Calculated properties

1. Hg3Ga3Te2SeI3 in P31m: BLYP+D3 (remark: without LO-TO splitting) ω_max(Γ) 256 1/cm
2. CaLa2Ga3 in P4/mmm, +2.4% uniaxial strain along [001]: sX-LDA DOS near EF (about ±0.2 eV) 0.703 states/eV per atom
3. Cs2GeF2Cl4 in I4/mmm: PET-MAD-S 1.6+D3(BJ) (machine-learned potential) atomic volume 27.3 A^3/atom
4. Hf3PtS7Te in R3m: MS-PBEl hole conductivity effective mass (directional harmonic mean) 1.148 mₑ
5. silver tetraiodozincate (Ag2ZnI4) in I-4: LDA formation energy per atom -0.65 eV per atom
6. Nb11Os in Immm, P = 6 GPa: r2SCAN+SOC atomic volume 17.0 A^3/atom
7. Ti2V3CN4 in P-6m2, using the Ti2Nb3CN4 cell parameters: rev-vdW-DF2 DOS near EF (about ±0.2 eV) 0.580 states/eV per atom, spin polarization near the Fermi level 28.74 %, largest local spin magnetic moment μ_spin 0.469 μB
8. LaCoSn5 in P4/mmm: PET-OMat-S (machine-learned potential) bulk elastic modulus 63 GPa